TaN [P-62m], O migration by the interstitial mechanism, on the way O takes a site of N and pushes that atom out, in the slowest direction, within the (001) plane | r²SCAN+rVV10 + harmonic transition-state theory on rescaled r²SCAN geometries and vibrations (remark: not checked against measurements; a lower path may have been missed) | log10 of the diffusion coefficient in m²/s at 100 °C -73.6 | log10 of the diffusion coefficient in m²/s at 400 °C -43.3 | log10 of the diffusion coefficient in m²/s at 800 °C -29.2 | effective activation energy of diffusivity, −k$_B$ d(ln D)/d(1/T), at 400 °C 5.04 eV | log₁₀ of the diffusivity prefactor in m²/s at 400 °C -5.6
decomposition of adsorbed CCCHCHCCC to adsorbed CCHCHCC and adsorbed C2 on the Ru(0001) surface | rev-vdW-DF2 (remark: the barrier may be too low, as DFT didn't follow the whole path) | length of the breaking C-C bond at the TS 1.99 angstrom | ν‡ (magnitude of the imaginary frequency, fixed slab) 257 cm-1 | transition-state net Bader charge of the adsorbate -1.92 e | ΔZPE‡ (forward) -0.08 eV
amorphous InGaZnO4 of low density (4.75 g/cm³), O atom (bonded to 2 In and 1 Zn at 1.93 to 2.12 Å), defect-free, quenched sample 4 | r2SCAN (remark: such values missed their lab check; a learned potential made the glass) | oxygen-17 quadrupolar coupling C_Q 5.12 MHz | electric field gradient asymmetry parameter 0.04
amorphous SiO$_2$ surface with an OH density of 4.1 nm⁻², reaction O-[C3H9Si]* + HfCp2Me2 → O-Hf(C5H5)2Me* + [C3H9Si]Me (HfCp2Me2 = bis(cyclopentadienyl)dimethylhafnium) at a full inhibitor layer of (dimethylamino)trimethylsilane (bound by SiMe3(NMe2) + H* → SiC3H9* + C2H7N; 2.8 per nm²), less one molecule per cell,, in-plane cell area 1.45 nm² | r²SCAN+rVV10 (remark: an unconfirmed saddle; one patch of a glass that a learned potential made; the slab has a lower form) | Bader charge on the reacting O atom in the transition state -1.63 e | Bader charge on the reacting Si atom in the transition state 2.94 e | Bader charge on the reacting Hf atom in the transition state 2.16 e | Bader charge on the reacting C atom in the transition state -0.69 e
one Ti atom on suspended single-layer 1H-MoSe$_2$ with one O substituting for Se on the upper side, TS for passing through the sheet | r²SCAN+rVV10 | height above the mid-plane of the sheet -0.77 angstrom | QTAIM charge of Ti 1.41 e | Hirshfeld atomic spin moment, Ti 0.00 μB | total magnetic moment 0 μB | minimum Ti–Se separation 2.31 angstrom | minimum Ti–Mo separation 2.47 angstrom
cyclopentadiene dehydrogenation (C5H6* → C5H5* + H*) on Al/Ni-terminated NiAl(110) | optB88-vdW//rev-vdW-DF2 (remark: not checked against measurements) | ΔE$_{rxn}$ (species adsorbed separately) -0.22 eV
pristine Ru(0001) compared to a-Al$_2$O$_3$ with a surface OH density of 7.2 per nm², initial uptake of tricarbonyl(trimethylenemethane)ruthenium after the inhibitor acetic acid (100 Pa; a full layer wherever it stays), P$_{prec}$ = 10 Pa | transition-state theory on rev-vdW-DF2//r²SCAN+rVV10 (no better than guessing on published processes) (remark: this method missed its lab check on sticking probabilities; first steps on ideal surfaces, not a film's selectivity; one patch of a glass that a learned potential made; the slab has a lower form; this approach missed its lab check on selectivity; uptake on Al2O3 is rough; uptake on Ru(0001) is rough) | log10 of the Ru(0001)/Al$_2$O$_3$ uptake rate ratio at 150 °C -7.8 | log10 of the Ru(0001)/Al$_2$O$_3$ uptake rate ratio at 250 °C -6.3 | log10 of the Ru(0001)/Al$_2$O$_3$ uptake rate ratio at 350 °C -5.2
pyridine adsorbed on β-Si3N4(0001) with 6.0 F and 6.0 NH per nm², not dissociated, surface concentration 0.67E14 cm-2 | CCSD(T)-corrected RPA+rSE//r²SCAN+rVV10 (remark: not checked against measurements) | adsorbate binding energy E$_b$ (more negative = stronger binding) -0.44 eV
As-site-doped InAs (F-43m) with 2.8×10²⁰ Si atoms per cm³ (1.56% of that sublattice), ordered neutral dopants, r2SCAN+rVV10 lattice parameters of the pristine host, spin-orbit coupling neglected | r2SCAN (remark: not checked against measurements) | root-mean-square matrix element for hole scattering by dopants, multiplied by the cell volume, at wavevector transfer 0.45 Å⁻¹ and 0.17 eV from the band edge 68 eV Å³
diamond cubic Si, In-Au pair (In$_{Si}$–Au$_{Si}$), total magnetization (μB): 1 for q = -1, 0 for q = -2 | HSE06 | E(−1/−2) - E$_{VBM}$ 1.09 eV | E$_{CBM}$ - E(−1/−2) 0.05 eV
orthorhombic RhSi [#62], jump of one matrix rhodium atom into an adjacent vacant rhodium site, d = 3.01 Å, Δ(x, y, z) = (0, -0.5, 0.4) in fractional coordinates | RPBE + a wind-force scattering model (remark: the same calculation in r2SCAN missed its lab check; may be far off, as the crystal has few carriers; its sign is often wrong in transition metals) | electron-wind coefficient K = Z*$_{wind}$ ρ for current along the jump (negative for a push along the electron flow) 38 uOhm cm
t-phase ZrO$_2$ (space group P42/nmc), film constrained in plane to the (001) net of the polar phase, biaxially strained by +1%, in its own energetically favored orientation | r2SCAN (remark: not checked against measurements) | calculated band-gap energy 4.66 eV